When a C atom (bonded to 3 H and C; one of 2 alike) of intact adsorbed Mg(EtCp)2 on SiO2(101) (α-cristobalite, single SiOH: 4.9 nm⁻²) (at a coverage of 0.61/nm²) is calculated with r2SCAN ΔSCF on r2SCAN+rVV10 geometries (remark: not checked against measurements), the core-level C 1s binding-energy shift (relative to C bonded to 3 H and C in gaseous Mg(EtCp)2) is -0.90 eV, the initial-state part of the C 1s shift (relative to C bonded to 3 H and C in gaseous Mg(EtCp)2) is -0.33 eV and the final-state (screening) part of the C 1s shift (relative to C bonded to 3 H and C in gaseous Mg(EtCp)2) is -0.57 eV. When a C atom (bonded to 3 H and Al; one of 2 alike) of intact adsorbed AlHMe2 on a-Al2O3 (7.2 OH/nm²) (at a coverage of 0.90/nm²) is calculated with HSE06 ΔSCF on r2SCAN+rVV10 geometries (remark: not checked against measurements; one small patch, and a learned potential made the glass; the surface is metastable, as it has a lower form; a bond of the surface opens), the core-level C 1s binding-energy shift (relative to C bonded to 3 H and Al in gaseous AlHMe2) is -1.42 eV. When a C atom (bonded to 2 H and 2 C) of intact adsorbed EtCOOH on a-HfO2 (6.7 OH/nm²) (at a coverage of 0.84/nm²) is calculated with r2SCAN ΔSCF on r2SCAN+rVV10 geometries (remark: not checked against measurements; one small patch, and a learned potential made the glass), the core-level C 1s binding-energy shift (relative to C bonded to 2 H and 2 C in gaseous EtCOOH) is -0.87 eV, the initial-state part of the C 1s shift (relative to C bonded to 2 H and 2 C in gaseous EtCOOH) is 0.39 eV and the final-state (screening) part of the C 1s shift (relative to C bonded to 2 H and 2 C in gaseous EtCOOH) is -1.26 eV. When a C atom (bonded to 3 H and Si; one of 3 alike) of intact adsorbed SiMe3(OMe) on Mo(110), with half a layer of O in threefold hollows (2×1) (coverage 0.89 per nm²) is calculated with RPBE ΔSCF on r2SCAN+rVV10 geometries (remark: not checked against measurements; at best metastable, as a reacted form is lower), the core-level C 1s binding-energy shift (relative to C bonded to 3 H and Si in gaseous SiMe3(OMe), after adding the adsorbate-free surface's work function) is -0.63 eV. We ran r2SCAN ΔSCF on r2SCAN+rVV10 geometries on a C atom (bonded to H and 2 C) of intact adsorbed hexafluoroacetylacetone (enol) on bare Si(100), with buckled dimers (p(2×2)) (coverage 0.85 per nm²) (remark: not checked against measurements; less sure, as electrons probably drifted into a level that the hole pulls down) and found that its C 1s XPS chemical shift with respect to gaseous hfacH (C bonded to H and 2 C) is -2.08 eV and its final-state (screening) part of the C 1s shift (relative to C bonded to H and 2 C in gaseous Hhfac) is -1.95 eV. When a C atom (in C2H5; bonded to 3 H and C; one of 2 alike) of the adsorbed product of the step ZnEt* → Zn* + Et* (earlier: ZnEt2 dissociates at its bond to Et) on bare Ir(111) (coverage 0.98 per nm²) is calculated with PBEsol ΔSCF on r2SCAN+rVV10 geometries (remark: not checked against measurements; the product may have lower forms), the C 1s BE shift referenced to C with 3 H and one C as bonded neighbours in diethyl zinc vapour, after addition of the adsorbate-free substrate's work function is -1.13 eV. We ran RPBE ΔSCF on r2SCAN+rVV10 geometries on a C atom (in C9H10O3Ru; bonded to 2 H and C, and to 3 Ru of the surface) of reacted tricarbonyl(2,3-dimethylbutadiene)ruthenium (split into C8H10O2Ru (on Ru) and CO (on Ru)) on clean Ru(0001) surface (at a coverage of 0.99/nm²) (remark: not checked against measurements; other products may be lower) and found that its core-level C 1s binding-energy shift (relative to C bonded to 2 H, C and Ru in gaseous Ru(dmbd)(CO)3, after adding the adsorbate-free surface's work function) is -0.21 eV.